{"formula": "BeTl2PbTe4", "sg": "Fmm2", "xc": "HSEsol", "calculated band gap [eV]": 0.00}
{"formula": "Pd15Nb2HfSi3", "sg": "#65", "case": "-0.8% [010] uniaxial strain", "xc": "HSE06", "calculated band gap [eV]": 0.00}
{"formula": "Nb2PdS6", "sg": "#12", "case": "pressurized to 2 GPa", "xc": "r²SCAN+rVV10", "calculated band gap [eV]": 0.00}
{"formula": "C8H6S2", "sg": "P21/c", "case": "+1.5% uniaxial strain along [001], other dimensions held", "xc": "HSE06+D3", "calculated band gap [eV]": 3.50}
{"formula": "In4NAs2Sb", "sg": "#115", "xc": "WC", "calculated band gap [eV]": 0.00}
{"formula": "VTlS2O8", "sg": "#12", "xc": "HSE06", "calculated band gap [eV]": 2.79}
{"formula": "MnCuSrGe2", "sg": "#22", "case": "I-4m2-ordered", "xc": "HSEsol", "calculated band gap [eV]": 0.00}
{"formula": "VW5N6", "sg": "#156", "xc": "HISS+SOC", "calculated band gap [eV]": 0.00}
{"formula": "FeB", "sg": "#187", "case": "+1.5% [1-100] uniaxial strain, lateral dimensions fixed", "observed": "unstrained FeB (Pnma): band gap 0 eV (a metal, no gap)", "xc": "HSE12s", "calculated band gap [eV]": 0.00}
{"formula": "SnNbMo2S8", "sg": "#38", "xc": "HISS", "calculated band gap [eV]": 0.00}
{"formula": "ordered Ba2.5Sr0.5Ti2O7", "sg": "#38", "case": "pressurized to 4.5 GPa", "xc": "r2SCAN", "calculated band gap [eV]": 2.38}
{"formula": "Cu4Zn2Pt", "sg": "#160", "case": "at the lattice parameters of NiZn2Cu4", "xc": "HSE06", "calculated band gap [eV]": 0.00}
{"formula": "PbHg3TeSe3", "sg": "Cm", "xc": "HSE06", "calculated band gap [eV]": 1.10}
{"formula": "Al2Co4WTa", "sg": "#123", "xc": "TPSS", "calculated band gap [eV]": 0.00}
{"formula": "LiBaOH", "sg": "P4/nmm", "xc": "HSE06", "calculated band gap [eV]": 3.37}
{"formula": "TiCu2SeTe2", "sg": "#36", "xc": "PBEsol", "calculated band gap [eV]": 0.00}
{"formula": "MoPbF6", "sg": "#87", "xc": "HSE06", "calculated band gap [eV]": 2.26}
{"formula": "C12H12O4", "sg": "#12", "case": "pressurized to 4.5 GPa", "xc": "HSE06+D3", "calculated band gap [eV]": 5.73}
{"formula": "Cr2CaO5", "sg": "#11", "case": "at the lattice parameters of SrCr2O5", "xc": "PBEsol+DMFT", "calculated band gap [eV]": 0.00}
{"formula": "Zr6CSn", "sg": "#148", "xc": "HSE06", "calculated band gap [eV]": 0.00}
{"formula": "Ba2SrZr2SnO9", "sg": "P-3m1", "xc": "mTASK", "calculated band gap [eV]": 5.45}
{"formula": "SrCF", "sg": "#12", "case": "biaxially strained by -4.5% in the (001) plane, cell otherwise fixed", "xc": "GLLB-SC", "calculated band gap [eV]": 6.19}
{"formula": "Cu2Te", "sg": "#63", "case": "biaxially strained by +2% in the (010) plane, cell otherwise fixed", "observed": "unstrained Cu2Te (phase not stated): optical gap 1.08 eV", "xc": "rVV10", "calculated band gap [eV]": 0.00}
{"formula": "NiCo2HfO6", "sg": "R3", "case": "+2.4% biaxial strain in the (0001) plane", "xc": "HISS", "calculated band gap [eV]": 3.64}
{"formula": "TiRu3", "sg": "I4/mmm", "case": "on the lattice of TiAl3", "xc": "TM", "calculated band gap [eV]": 0.00}
{"formula": "ZnCuPdLa", "sg": "#160", "xc": "HISS+SOC", "calculated band gap [eV]": 0.00}
{"formula": "hexagonal USi2", "case": "(10-10) plane strained biaxially by +1%", "xc": "HSE06", "calculated band gap [eV]": 0.00}
{"formula": "ReRb2CsO4", "sg": "#121", "xc": "HSE06", "calculated band gap [eV]": 2.90}
{"formula": "Ba2Mg2PBiO", "sg": "#8", "xc": "r²SCAN0", "calculated band gap [eV]": 2.22}
{"formula": "AlV3", "sg": "#223", "case": "(001) plane strained biaxially by +1%", "observed": "unstrained AlV3 (A15, Pm-3n): band gap 0 eV (a metal, no gap)", "xc": "WC", "calculated band gap [eV]": 0.00}
{"formula": "MoPF6", "sg": "#148", "xc": "r2SCAN", "calculated band gap [eV]": 2.18}
{"formula": "VW2O6", "sg": "#136", "xc": "HISS", "remark": "doubtful", "calculated band gap [eV]": 0.59}